DFT results

## wurtzite gallium nitride (P6_3mc, No. 186), Fe–Be defect pair (Fe_Ga–Be_Ga), charge 0, spin 3, about C1 symmetry, nucleus: Ga with 4 N at 1.93 to 1.95 Å, 4.5 Å from the atom with the most spin
r2SCAN on HSE06 geometries results
remark: a state with opposed spins is lower; not HSE06's ground state; the isotropic part lacks core polarization; in a test radical the isotropic part was over 25% off the all-electron value
isotropic ⁶⁹Ga hyperfine coupling a: -16.3 MHz
axial ⁶⁹Ga hyperfine coupling b (A∥ = a + 2b): 0.25 MHz